Calculated properties

Compound, Space group, Theory, Formation energy [eV atom⁻¹]
tetragonal PtBaSi, I4_1md, DFT-PBE, -0.8
Ca2AgBiS4, P21/m, DFT-r2SCAN, -1.4